First-principles data

With DFT-r2SCAN, we obtain for diamond (Fd-3m) with 0.781% of the C atoms replaced by Ge (1.4×10²¹ cm⁻³) (non-SOC calculation, ordered array of neutral impurities, host at its undoped r2SCAN lattice constants) (remark: the same calculation in HSE06 missed its lab check) a calculated change in Eg with doping (host-like valence edge to host-like conduction edge) of -0.133 eV.
With r2SCAN molecular dynamics, we obtain for one impact of a neutral 35 eV Ar atom on amorphous InGaZnO4 with no surface termination (incidence ⊥ surface, O 0.86 Å off the incident axis at depth 2.0 Å, Zn 1.02 Å off it at depth 2.0 Å, slab T = 0 K, depth from the top host atom (+ below, − above)) (remark: one trajectory, not a mean; a learned potential made the glass) a projectile depth at 34.2 fs of 1.33 Å, a projectile depth at 54.8 fs of 1.19 Å, a projectile depth at 112 fs of 0.26 Å, a projectile depth at 144.1 fs of -0.30 Å, a projectile depth at 174.1 fs of -0.85 Å and a projectile depth at 232.9 fs of -1.93 Å.
Calculations on the reaction O-InMe2* + N2O → O-InMe(OMe)* + N2 (oxidant's insertion; following O-H* + InMe3 → O-InMe2* + CH4; the grafted In is bonded to one O and one OH of the surface) on (101)-oriented alpha-cristobalite SiO2 with a silanol number of 4.9 OH/nm2 (all single silanols) (computational cell spanning 1.63 nm^2) with transition-state theory on rev-vdW-DF2//r2SCAN+rVV10 (remark: not checked against measurements) yield a log10 of the gas-surface reaction rate per available site (s⁻¹) at a reactant partial pressure of 1 Torr and 100 °C of -19.5, a log10 of the gas-surface reaction rate per available site (s⁻¹) at a reactant partial pressure of 1 Torr and 200 °C of -14.7, a log10 of the gas-surface reaction rate per available site (s⁻¹) at a reactant partial pressure of 1 Torr and 300 °C of -11.6, a log10 of the gas-surface reaction rate per available site (s⁻¹) at a reactant partial pressure of 1 Torr and 400 °C of -9.4, a decadic logarithm of the unimolecular rate constant (s⁻¹) for reaction of the adsorbed complex at 100 °C of -12.9 and a decadic logarithm of the unimolecular rate constant (s⁻¹) for reaction of the adsorbed complex at 200 °C of -7.6.
Calculations on cubic AlSb [F-43m] (stretched along [100], otherwise unconstrained) with DFT-r2SCAN yield a volume change at 30% tensile strain of 15.8 %, a volume change at 32.5% tensile strain of 15.8 %, a volume change at 33.8% tensile strain of 16.2 % and a volume change at 35% tensile strain of 14.7 %.
With DFT-r2SCAN, we obtain for the Mn-O pair (Mn on Ru's site and interstitial O) in Ru [P63/mmc] (96-site supercell, 3.22 Å apart, sharing 2 host neighbours, O beside 4 Ru) (remark: not checked against measurements; the functionals find different magnetic states) a binding energy of the complex (positive if association is favoured) of -0.006 eV.
With HSE06 on r2SCAN geometries, we obtain for an O atom (bonded to 4 In; 3.03 Å from the defect) at an O vacancy (charge +2; the missing O was bonded to 3 In; nearest metals In at 1.8 Å, In at 2.4 Å, In at 2.5 Å, In at 3.2 Å and In at 3.3 Å) in amorphous In-Ga-Zn oxide (In:Ga:Zn = 10:1:1) (remark: such values missed their lab check; a learned potential made the glass) a ¹⁷O quadrupole coupling C_Q (eQV_zz/h) of 1.76 MHz.
With DFT-HSE06, we obtain for I incorporated on the Te sublattice in monoclinic BiSbTe3 [P2/m] (ordered alloy, Wyckoff 2n, coordinated by 1 Sb and 2 Bi at an average 3.04 Å, chemical potentials set to the elemental phases (all Δμ = 0)) (remark: an unsure finite-size correction; not checked against measurements) a defect formation energy at mid-gap of -0.05 eV, a stable charge state q at midgap EF of 1 e and an E_f(q = +1, EF = E_VBM) of -0.37 eV.
Calculations on Hf on Zn's site near the interface of amorphous HfO2 on amorphous InGaZn4O7 (7.0 Å into the amorphous InGaZn4O7 from interface 1, at a site bonded to 4 O) with DFT-HSE06 (remark: one site in one model; shallow levels aren't counted) yield a q for E_VBM ≤ EF ≤ E_CBM in a-InGaZn4O7 of 2 e.